Computed values

A H–vacancy defect pair (H_i–V_Al) in theta-Al2O3 in C2/m (charge -2, Cs symmetry) was studied in HSE06 at r2SCAN's lattice, where its bond length H-O (at the defect, 100-site cell, one k-point) equals 0.960 Å and its distance H···O (to the nearest acceptor that the defect's H faces, 100-site cell, one k-point) equals 2.193 Å.
Within RPBE at r2SCAN's lattice, a H–Ti defect pair (H_i–Ti_Hf) in monoclinic HfO2 in P21/c (charge 0, C1 symmetry) is found to have a bond length H-O (at the defect) of 0.992 Å and a distance H···O (to the nearest acceptor that the defect's H faces) of 1.785 Å.